Compound; Symmetry; Case; Functional; Remark; Change in total supercell magnetisation on introducing a vacancy [Bohr magnetons]
Li2Cr3SbO8; P63mc; neutral O vacancy; r²SCAN+U; -; 0.00
Lu2ZrO5; Cmcm, #63; neutral Vac_{Lu} defect; r2SCAN meta-GGA; -; 1
BaZnGeSe4; Ama2, #40; neutral Vac_{Se} defect; r²SCAN+rVV10; -; 0.00
vanadium antimonate (VSbO4); I41md, #109; neutral Va_{O} defect; r2SCAN meta-GGA; -; -2
Sc5Pt6Cd; Immm, #71; neutral Vac_{Pt} defect; r2SCAN meta-GGA; -; 0.00
Zn2GaPN4; I-4, #82; neutral Vac_{Ga} defect; r2SCAN meta-GGA; -; 3
Sc2AgSi2; P4/mbm, #127; neutral Vac_{Sc} defect; r2SCAN meta-GGA; -; 0.00
MgBeSi2N4; I-4, #82; neutral Vac_{Si} defect; r2SCAN meta-GGA; -; 0.00
RbTb2Ag3Te5; Cmcm, #63; neutral Vac_{Te} defect; r²SCAN+rVV10; 4f moments left out; 0.00
MoAl4; Cm, #8; neutral Vac_{Mo} defect; r2SCAN meta-GGA; -; 0.00
Pd3Zn; Pm-3m, #221; neutral Vac_{Zn} defect; r2SCAN meta-GGA; -; 0.00
YZrCo6; R3m; neutral Y vacancy; r2SCAN meta-GGA; -; 3.28